1. amorphous phase of Na<sub>2</sub>Si<sub>2</sub>O<sub>5</sub>, reaction Si-O + HF → Si-F + H-O of one molecule with one Si-O bond, for one representative 1.64 Å Si–O bond, attacked Si coordinated by 4 O, leaving O by 2 Si, Si–O–Si angle 130°: r2SCAN+rVV10 (remark: not checked against measurements; a learned potential made the glass; other bonds change too; the search is unsure in glasses with a metal) insertion energy of the intact molecule from the gas phase to a site beside the bond in the empty glass -1.15 eV
2. amorphous phase of MgSiO<sub>3</sub>, reaction Si-O + HBr → Si-Br + H-O of one molecule with one Si-O bond, at one 1.64 Å bond chosen for a low-energy saddle point, where the Si under attack has 4 O neighbours and the leaving O has 1 Si and 2 Mg, its other bonds lying at 116° and 134° to this one: r2SCAN+rVV10 (remark: not checked against measurements; a learned potential made the glass; other bonds change too; the search is unsure in glasses with a metal) insertion energy of the intact molecule from the gas phase to a site beside the bond in the empty glass 1.02 eV
3. amorphous phase of Ga<sub>2</sub>O<sub>3</sub>, reaction Ga-O + H2 → Ga-H + H-O of one molecule with one Ga-O bond, single typical site: bond length 1.87 Å, Ga under attack with 4 O neighbors, departing O with 3 Ga neighbors and angles to the bond of 111° and 121°: r2SCAN+rVV10 (remark: not checked against measurements; a learned potential made the glass; other bonds change too; the search is unsure in glasses with a metal) insertion energy of the intact molecule from the gas phase to a site beside the bond in the empty glass 1.00 eV
4. amorphous SiO_x (x = 1.75) in a supercell of composition Si<sub>40</sub>O<sub>70</sub>, reaction Si-O + HBr → Si-Br + H-O of one molecule with one Si-O bond, for cleavage of one representative 1.63 Å bond between the attacked Si, bound to 3 O and 1 Si, and the leaving O, bridging 2 Si at 147°: PBE0-D3(BJ) on r2SCAN+rVV10 geometries (remark: not checked against measurements; the glass is a bond-switching model) insertion energy of the intact molecule from the gas phase to a site beside the bond in the empty glass 0.79 eV